Calculated properties

1. (10-10)-oriented Al2Zn3Cu4 surface in P-3m1, 14.3 Å thick film: DFT (r2SCAN) (remark: doubtful: the cells may differ in a second way, such as a distortion that only some of them made, so their differences needn't come from the stated change) surface energy 1.26 J m-2
2. (10-10)-oriented C14 Laves phase Tc2Sc surface, 4.5 Å thick film: PET-OMAD-S (machine-learned potential) surface energy 2.41 J m-2
3. (100)-oriented ZnCdMg2Se4 surface in I-42m, 5.9 Å thick film: DFT (PBEsol) surface energy 1.01 J m-2
4. (110)-oriented InRh2Mg surface in Fm-3m, 4.4 Å thick film: vdW-DF3-opt1 (remark: doubtful: it includes the strain energy of another functional's geometry) surface energy 1.71 J m-2
5. (110)-oriented ZnCuAuHf surface in F-43m, 6.7 Å thick film: PET-OMat-S (machine-learned potential) surface energy 1.43 J m-2
6. (100)-oriented AgYS2 surface in P2/m, 6.5 Å thick film: SevenNet-0 (machine-learned potential) surface energy 0.29 J m-2
7. (100)-oriented BiZrY surface in I4/mmm, 6.4 Å thick film: r2SCAN+SOC (remark: doubtful: it includes the strain energy of another functional's geometry) surface energy 1.26 J m-2
8. (010)-oriented MoW4Nb surface in Amm2, 9.5 Å thick film: DFT (r2SCAN) (remark: doubtful: the cells may differ in a second way, such as a distortion that only some of them made, so their differences needn't come from the stated change) surface energy 3.94 J m-2
9. TiMn2Ga5 in I4/mmm, (100) surface, 5.7 Å film: DFT (PBEsol) surface energy 1.67 J m-2
10. (0001)-oriented Mo3Ta2 surface in R-3m, 18.5 Å thick film: DFT (PBEsol) surface energy 3.73 J m-2
11. (010)-oriented AlY4Cl5 surface in C2/m, 3.7 Å thick film: DFT (r2SCAN) surface energy 0.57 J m-2
12. rock-salt YSb in Fm-3m, (001) surface, 18.4 Å film: HSE12 (remark: doubtful: it includes the strain energy of another functional's geometry) surface energy 0.59 J m-2